Computed values

formula & space group & system & functional & remark & result & measured \\
\hline
ordered Mg$_{0.5}$Zn$_{0.5}$Cl$_2$ & C2/m, #12 & substitutional Bi impurity at the Mg site, biaxial strain: +1.6%, strain plane: (100) ({0001} in the hexagonal basis), doping level: 1 in 6 & r2SCAN+rVV10 & doubtful: it includes the strain energy of another functional's geometry & substitution energy 5.29 eV & - \\
K$_2$MgCrF$_6$ & I4/mmm, #139 & - & GGA-PBE & - & largest spin moment on one atom 3.445 μB & - \\
WMoTe4 & - & sheet & optB88-vdW & - & density of states within about 0.4 eV of the Fermi level 0.263 states/eV per atom & - \\
ordered Mg$_{0.5}$Zn$_{0.5}$Se & - & slab cut parallel to the (11-20) plane, thickness ≈ 8 Å, indexed as {110} in the underlying cubic cell & GGA-PBEsol & - & lattice constant a 7.074 Å; lattice constant b 7.114 Å; mean distance to the nearest neighbour 2.433 Å; height between the outermost atoms 6.717 Å & - \\
InAs & P3m1, #156 & neutral In vacancy, 36-atom supercell at +2% equibiaxial strain parallel to (0001), In-rich growth conditions & rVV10 & doubtful: it includes the strain energy of another functional's geometry & defect formation energy 2.64 eV & - \\
SnGe$_2$O$_6$ & C2/c, #15 & (001) face, slab thickness = 5.3 Å & LAK & - & electron affinity 5.45 eV & - \\
hcp Cu & - & (10-11) face, slab thickness = 5.9 Å & MEAM (force field) & - & surface energy 1.28 J/m2 & Cu (Fm-3m): mean surface energy 1.72 J/m² (at melting point) \\
TaMoN$_2$ & P-6, #174 & - & PET-OMat-S (machine-learned potential) & - & bulk modulus 306 GPa & - \\
WS2 & - & sheet & GGA-PBEsol & - & electron affinity 3.80 eV & - \\
Sb$_2$Te$_3$ & Pnma, #62 & two-dimensional (2D) nanosheet, N = 2 layers & PBEsol+D3(BJ) & - & ionization energy 4.67 eV & - \\
ordered Hf$_{0.25}$Zr$_{0.75}$O$_2$ & P-42m, #111 & substitutional Y impurity at the Zr site (4-fold site), dopant: Y, 16.7% & r²SCAN & - & lattice constant a 5.138 Å; lattice constant c 5.193 Å; mean distance from the doped site to its 4 nearest neighbours 2.284 Å; change in volume per atom 1.886 % & - \\
Li$_4$MgHg$_2$Ge & R3m, #160 & (11-20) face, slab thickness = 9.1 Å & r2SCAN+SOC & doubtful: it includes the strain energy of another functional's geometry & surface energy 0.68 J/m2 & - \\
ZrNb2CN2 & C2/m & Sc substituting for Zr, 1 in 5 & r²SCAN & - & density of states within about 0.4 eV of the Fermi level 0.346 states/eV per atom & - \\
ZnCdIn$_4$S$_8$ & I-4m2, #119 & substitutional Sn impurity at the In site, 1/8 substitution & GGA-PBEsol & - & lattice constant a 7.603 Å; lattice constant c 10.75 Å; mean distance from the doped site to its 6 nearest neighbours 2.655 Å; change in volume per atom 0.728 % & - \\
Ba$_2$Mg$_3$Hf$_2$Co$_2$ & P2/m, #10 & - & PET-OMat-S (machine-learned potential) & - & volume 25.1 Å³/atom & - \\
ZrSSe & Imma, #74 & neutral Se vacancy, 24-atom supercell, referenced to the pure elements & GGA-PBEsol & doubtful: it includes the strain energy of another functional's geometry & defect formation energy 2.48 eV & - \\